DFT results

According to transition-state theory on ωB97M-V//r2SCAN+rVV10, the reaction O-[C5H10F3Si]* + Ru(EtCp)2 → O-Ru(EtCp)* + [C5H10F3Si]EtCp (Ru(EtCp)2 = bis(ethylcyclopentadienyl)ruthenium) at a full inhibitor layer of (dimethylamino)dimethyl(3,3,3-trifluoropropyl)silane (bound by SiMe2(C2H4CF3)(NMe2) + H* → SiC5H10F3* + C2H7N; 2.1 per nm²) on a-SiO₂ with a surface OH coverage of 4.1 per nm² (1.45 nm² slab cell, gas phase at 10 Pa) (remark: not checked against measurements; a higher saddle may lie on the way; one patch of a glass that a learned potential made; the slab has a lower form; with estimated vibrations) has a log10 of the net rate per site in s⁻¹ at 150 °C, ignoring competing reactions of -42.1, a log10 of the net rate per site in s⁻¹ at 250 °C, ignoring competing reactions of -33.2 and a log10 of the net rate per site in s⁻¹ at 350 °C, ignoring competing reactions of -27.3.

According to transition-state theory on r2SCAN+rVV10, the reaction Co(CO)3(NO) → O* + C3CoNO3* on bare TiN(100) (1.16 nm² cell, gas at 10 Pa) (remark: this method missed its lab check on sticking probabilities; its electronic state is in doubt; other bonds change too; the adsorbed molecule has a nearly broken bond) has a log10 of the net rate per site in s⁻¹ at 150 °C, ignoring competing reactions of 4.3, a log10 of the net rate per site in s⁻¹ at 250 °C, ignoring competing reactions of 4.2, a log10 of the net rate per site in s⁻¹ at 350 °C, ignoring competing reactions of 4.2 and a log10 of the net rate per site in s⁻¹ at 450 °C, ignoring competing reactions of 4.2.

At the transition-state theory on optB88-vdW//r2SCAN+rVV10 level, the reaction NiCp2 → C10H9Ni* + H* (by C-H scission; NiCp2 = bis(cyclopentadienyl)nickel) at a full inhibitor layer of aniline (bound by aniline → C6H6N* + ½ H2; 5.4 per nm²) on clean copper (111) surface (1.48 nm² slab cell, gas phase at 10 Pa) (remark: not checked against measurements; a surface atom is drawn up, over an unknown barrier; from a constrained structure, not a true saddle; its electronic state is in doubt; the final products' energy is unknown; with estimated vibrations) shows a log10 of the net rate per site in s⁻¹ at 150 °C, ignoring competing reactions of -27.6, a log10 of the net rate per site in s⁻¹ at 250 °C, ignoring competing reactions of -22.3 and a log10 of the net rate per site in s⁻¹ at 350 °C, ignoring competing reactions of -18.6.

At the transition-state theory on r2SCAN+rVV10 level, the reaction [C6H6N]* + CCTBA → [C6H6N]Co2(CO)5(C6H10)* + CO (CCTBA = dicobalt hexacarbonyl tert-butylacetylene) at a full inhibitor layer of aniline (bound by aniline → C6H6N* + ½ H2; 1.9 per nm²) on clean ruthenium (0001) surface (1.57 nm² slab cell, gas phase at 10 Pa) (remark: not checked against measurements; a spectator ligand has slipped on or left its metal; the product can fall back, so it assumes a further step that takes 1 s; with estimated vibrations) shows a log10 of the net rate per site in s⁻¹ at 150 °C, ignoring competing reactions of 1.9, a log10 of the net rate per site in s⁻¹ at 250 °C, ignoring competing reactions of -2.0 and a log10 of the net rate per site in s⁻¹ at 350 °C, ignoring competing reactions of -4.7.

At the transition-state theory on HSE06-D3(BJ)//r2SCAN+rVV10 level, the reaction O-H* + GaMe3 → O-GaMe2* + CH4 (GaMe3 = trimethylgallium) at a full inhibitor layer of aniline (bound by aniline + OH* → C6H6N* + H2O; 4.2 per nm²) on a-HfO₂ with a surface OH coverage of 6.7 per nm² (1.19 nm² slab cell, gas phase at 10 Pa) (remark: not checked against measurements; one patch of a glass that a learned potential made; with estimated vibrations) shows a log10 of the net rate per site in s⁻¹ at 150 °C, ignoring competing reactions of -14.0, a log10 of the net rate per site in s⁻¹ at 250 °C, ignoring competing reactions of -12.1 and a log10 of the net rate per site in s⁻¹ at 350 °C, ignoring competing reactions of -10.8.

At the transition-state theory on rev-vdW-DF2//r2SCAN+rVV10 level, the reaction [C7H5O2]* + Hf(NMe2)4 → NMe2* + [C7H5O2]Hf(NMe2)3* (Hf(NMe2)4 = tetrakis(dimethylamido)hafnium) at a full inhibitor layer of benzoic acid (bound by PhCOOH → C7H5O2* + ½ H2; 2.0 per nm²) on bare W(110) (1.48 nm² cell, gas at 10 Pa) (remark: not checked against measurements; with estimated vibrations) shows a log10 of the net rate per site in s⁻¹ at 150 °C, ignoring competing reactions of -27.8, a log10 of the net rate per site in s⁻¹ at 250 °C, ignoring competing reactions of -23.8 and a log10 of the net rate per site in s⁻¹ at 350 °C, ignoring competing reactions of -21.0.

According to transition-state theory on r2SCAN+rVV10, the reaction RuEt(CO)2* + H2 → RuH(CO)2* + C2H6 on amorphous Al2O3 with 7.2 OH per nm², carrying the product of O-H* + RuCpEt(CO)2 → O-RuEt(CO)2* + CpH (1.11 nm² cell, gas at 10 Pa) (remark: not checked against measurements; a higher saddle may lie on the way; one patch of a glass that a learned potential made; the precursor's own reaction is doubtful; the slab has a lower form) has a log10 of the net rate per site in s⁻¹ at 150 °C, ignoring competing reactions of -4.1, a log10 of the net rate per site in s⁻¹ at 250 °C, ignoring competing reactions of -2.9, a log10 of the net rate per site in s⁻¹ at 350 °C, ignoring competing reactions of -2.0 and a log10 of the net rate per site in s⁻¹ at 450 °C, ignoring competing reactions of -1.4.

According to transition-state theory on r2SCAN+rVV10, the reaction [C5H7O2]* + Ru(EtCp)2 → EtCp* + [C5H7O2]Ru(EtCp)* (Ru(EtCp)2 = bis(ethylcyclopentadienyl)ruthenium) at a full inhibitor layer of acetylacetone (enol) (bound by Hacac + OH* → C5H7O2* + H2O; 2.5 per nm²), less one molecule per cell, on disordered RuO₂ layer on Ru(0001), with 3.8 OH per nm² (a model of ruthenium's native oxide) (1.57 nm² slab cell, gas phase at 10 Pa) (remark: not checked against measurements; from a constrained structure, not a true saddle; its electronic state is in doubt; one patch of a glass that a learned potential made; the final products' energy is unknown; with estimated vibrations) has a log10 of the net rate per site in s⁻¹ at 150 °C, ignoring competing reactions of -33.4, a log10 of the net rate per site in s⁻¹ at 250 °C, ignoring competing reactions of -26.9 and a log10 of the net rate per site in s⁻¹ at 350 °C, ignoring competing reactions of -22.7.

According to transition-state theory on rev-vdW-DF2//r2SCAN+rVV10, the reaction Hf(MeCp)2Me2 → Hf(MeCp)2Me* + Me* (Hf(MeCp)2Me2 = dimethylbis(methylcyclopentadienyl)hafnium) on clean C54-TiSi₂(001) (1.57 nm² slab cell, gas phase at 10 Pa) (remark: this method missed its lab check on sticking probabilities; includes a rearrangement of the surface; its electronic state is in doubt; other bonds change too; the product can fall back, so it assumes a further step that takes 1 s; the saddle may be that of another motion; the slab has a lower form) has a log10 of the net rate per site in s⁻¹ at 150 °C, ignoring competing reactions of 4.0, a log10 of the net rate per site in s⁻¹ at 250 °C, ignoring competing reactions of 3.0, a log10 of the net rate per site in s⁻¹ at 350 °C, ignoring competing reactions of 0.3 and a log10 of the net rate per site in s⁻¹ at 450 °C, ignoring competing reactions of -1.8.

At the transition-state theory on HSE06-D3(BJ)//r2SCAN+rVV10 level, the reaction Cl* + Si3H8 → SiH3* + SiH2(SiH3)Cl on Si(100)-2×1:Cl, with a single Cl on every dimer atom (1.18 nm² slab cell, gas phase at 10 Pa) (remark: r2SCAN+rVV10 missed its lab check on sticking probabilities; a higher saddle may lie on the way; a lower path may exist; other bonds change too; the saddle covers only part of the step) shows a log10 of the net rate per site in s⁻¹ at 150 °C, ignoring competing reactions of -16.4, a log10 of the net rate per site in s⁻¹ at 250 °C, ignoring competing reactions of -13.6, a log10 of the net rate per site in s⁻¹ at 350 °C, ignoring competing reactions of -11.6 and a log10 of the net rate per site in s⁻¹ at 450 °C, ignoring competing reactions of -10.2.

According to transition-state theory on r2SCAN+rVV10, the reaction Ru(acac)2* + H2 → RuH(acac)* + Hacac on amorphous Si3N4 with 4.3 NH2 and 4.3 NH per nm², carrying the product of N-H* + Ru(acac)3 → N-Ru(acac)2* + Hacac (2.33 nm² slab cell, gas phase at 10 Pa) (remark: not checked against measurements; a higher saddle may lie on the way; an approximate top, which may be no true saddle; its edge-sharing tetrahedra may be unusually reactive; one patch of a glass that a learned potential made; the slab has a lower form) has a log10 of the net rate per site in s⁻¹ at 150 °C, ignoring competing reactions of -15.0, a log10 of the net rate per site in s⁻¹ at 250 °C, ignoring competing reactions of -10.6, a log10 of the net rate per site in s⁻¹ at 350 °C, ignoring competing reactions of -7.7 and a log10 of the net rate per site in s⁻¹ at 450 °C, ignoring competing reactions of -5.9.

At the transition-state theory on r2SCAN+rVV10 level, the reaction CoCp(CO)2 → Co(C5H5)(CO)* + CO* (CoCp(CO)2 = dicarbonyl(cyclopentadienyl)cobalt) at a full inhibitor layer of acetylacetone (enol) (bound by Hacac → C5H7O2* + ½ H2; 2.7 per nm²) on clean cobalt (0001) surface (1.47 nm² slab cell, gas phase at 10 Pa) (remark: not checked against measurements; from a constrained structure, not a true saddle; the inhibitors move aside, over an unknown barrier; the top may be a constrained point on the way into the layer; with estimated vibrations) shows a log10 of the net rate per site in s⁻¹ at 150 °C, ignoring competing reactions of -12.9, a log10 of the net rate per site in s⁻¹ at 250 °C, ignoring competing reactions of -10.8 and a log10 of the net rate per site in s⁻¹ at 350 °C, ignoring competing reactions of -9.3.

At the transition-state theory on rev-vdW-DF2//r2SCAN+rVV10 level, the reaction MoO2Cl2 → MoO2Cl* + Cl* at a full inhibitor layer of benzenethiol (bound by PhSH → C6H5S* + ½ H2; 2.0 per nm²), less one molecule per cell, on clean molybdenum (110) surface (1.54 nm² slab cell, gas phase at 10 Pa) (remark: not checked against measurements; an upper limit; with estimated vibrations) shows a log10 of the net rate per site in s⁻¹ at 250 °C, ignoring competing reactions of 4.2, a log10 of the net rate per site in s⁻¹ at 400 °C, ignoring competing reactions of 4.2 and a log10 of the net rate per site in s⁻¹ at 550 °C, ignoring competing reactions of 4.1.

According to transition-state theory on rev-vdW-DF2//r2SCAN+rVV10, the reaction MoO2Br* + H2 → MoHO2* + HBr on amorphous TiO₂ with 4.1 OH per nm² plus the O-MoO₂Br* groups left by O-H* + MoO₂Br₂ → O-MoO₂Br* + HBr (1.46 nm² slab cell, gas phase at 10 Pa) (remark: not checked against measurements; one patch of a glass that a learned potential made; the precursor's own reaction is doubtful) has a log10 of the net rate per site in s⁻¹ at 150 °C, ignoring competing reactions of -11.7, a log10 of the net rate per site in s⁻¹ at 250 °C, ignoring competing reactions of -9.0, a log10 of the net rate per site in s⁻¹ at 350 °C, ignoring competing reactions of -7.2 and a log10 of the net rate per site in s⁻¹ at 450 °C, ignoring competing reactions of -5.9.

At the transition-state theory on r2SCAN+rVV10 level, the reaction Ru(chd)(CO)2* + H2 → Ru(chd)(CO)(H2)* + CO on amorphous MoO3 with 4.1 OH per nm² (a model of molybdenum's native oxide), carrying the product of Ru(chd)(CO)3 → Ru(chd)(CO)2* + CO (1.46 nm² cell, gas at 10 Pa) (remark: not checked against measurements; an approximate top, which may be no true saddle; one patch of a glass that a learned potential made; the precursor's own reaction is doubtful; with estimated vibrations) shows a log10 of the net rate per site in s⁻¹ at 150 °C, ignoring competing reactions of -14.2, a log10 of the net rate per site in s⁻¹ at 250 °C, ignoring competing reactions of -11.0, a log10 of the net rate per site in s⁻¹ at 350 °C, ignoring competing reactions of -8.8 and a log10 of the net rate per site in s⁻¹ at 450 °C, ignoring competing reactions of -7.2.

According to transition-state theory on rev-vdW-DF2//r2SCAN+rVV10, the reaction MoO2Cl2 → MoO2Cl* + Cl* (opening one of the surface's Si-Ge bonds) on Si₀.₅Ge₀.₅(100) with Si–Ge dimers each carrying OH on the Si and H on the Ge, the OH alternating sides along the row (1.22 nm² slab cell, gas phase at 10 Pa) (remark: this method missed its lab check on sticking probabilities; a lower, reacted state exists; a structure isn't fully relaxed; its electronic state is in doubt; one random arrangement of the alloy; other bonds change too; the product can fall back, so it assumes a further step that takes 1 s; with estimated vibrations) has a log10 of the net rate per site in s⁻¹ at 150 °C, ignoring competing reactions of -5.1, a log10 of the net rate per site in s⁻¹ at 250 °C, ignoring competing reactions of -6.9, a log10 of the net rate per site in s⁻¹ at 350 °C, ignoring competing reactions of -8.0 and a log10 of the net rate per site in s⁻¹ at 450 °C, ignoring competing reactions of -8.8.

At the transition-state theory on optB88-vdW//r2SCAN+rVV10 level, the reaction Ru(tmm)(CO)3 → C7H5O3Ru* + H* (by C-H scission, and then H2O leaves to the gas; Ru(tmm)(CO)3 = tricarbonyl(trimethylenemethane)ruthenium) at a full inhibitor layer of (dimethylamino)trimethylsilane (bound by SiMe3(NMe2) + H* → SiC3H9* + C2H7N; 2.8 per nm²), less one molecule per cell, on wurtzite CoO(0001) with 5.7 bridging OH per nm² (a model of cobalt's native oxide) (1.40 nm² cell, gas at 10 Pa) (remark: not checked against measurements; this method nearly closes the oxide's gap; with estimated vibrations) shows a log10 of the net rate per site in s⁻¹ at 150 °C, ignoring competing reactions of -4.7, a log10 of the net rate per site in s⁻¹ at 250 °C, ignoring competing reactions of -4.1 and a log10 of the net rate per site in s⁻¹ at 350 °C, ignoring competing reactions of -3.6.

At the transition-state theory on r2SCAN+rVV10 level, the reaction [C2H3O2]* + Ta(NMe2)5 → NMe2* + [C2H3O2]Ta(NMe2)4* (Ta(NMe2)5 = pentakis(dimethylamido)tantalum) at a full inhibitor layer of acetic acid (bound by AcOH → C2H3O2* + ½ H2; 5.2 per nm²) on distorted cubic TaN(100), bare (1.54 nm² slab cell, gas phase at 10 Pa) (remark: not checked against measurements; a structure isn't fully relaxed; from a constrained structure, not a true saddle; its electronic state is in doubt; the final products' energy is unknown; the ideal slab's distortion is peculiar to this cell; with estimated vibrations) shows a log10 of the net rate per site in s⁻¹ at 150 °C, ignoring competing reactions of -47.1, a log10 of the net rate per site in s⁻¹ at 250 °C, ignoring competing reactions of -39.2 and a log10 of the net rate per site in s⁻¹ at 350 °C, ignoring competing reactions of -33.8.

According to transition-state theory on optB88-vdW//r2SCAN+rVV10, the reaction Ru(EtCp)(NC4H4) → C11H12NRu* + H* (by C-H scission; Ru(EtCp)(NC4H4) = (ethylcyclopentadienyl)(pyrrolyl)ruthenium) on clean platinum (111) surface (1.07 nm² slab cell, gas phase at 10 Pa) (remark: r2SCAN+rVV10 missed its lab check on sticking probabilities; a lower, reacted state exists; its electronic state is in doubt) has a log10 of the net rate per site in s⁻¹ at 150 °C, ignoring competing reactions of 4.2, a log10 of the net rate per site in s⁻¹ at 250 °C, ignoring competing reactions of 4.2, a log10 of the net rate per site in s⁻¹ at 350 °C, ignoring competing reactions of 4.1 and a log10 of the net rate per site in s⁻¹ at 450 °C, ignoring competing reactions of 4.1.

At the transition-state theory on optB88-vdW//r2SCAN+rVV10 level, the reaction MoO2Br* + H2 → MoHOBr(OH)* on hydroxylated monoclinic ZrO2(-111), with 4.5 bridging OH per nm², carrying the product of O-H* + MoO2Br2 → O-MoO2Br* + HBr (1.33 nm² cell, gas at 10 Pa) (remark: not checked against measurements; the product can fall back, so it assumes a further step that takes 1 s; with estimated vibrations) shows a log10 of the net rate per site in s⁻¹ at 150 °C, ignoring competing reactions of -18.3, a log10 of the net rate per site in s⁻¹ at 250 °C, ignoring competing reactions of -16.9, a log10 of the net rate per site in s⁻¹ at 350 °C, ignoring competing reactions of -16.1 and a log10 of the net rate per site in s⁻¹ at 450 °C, ignoring competing reactions of -15.5.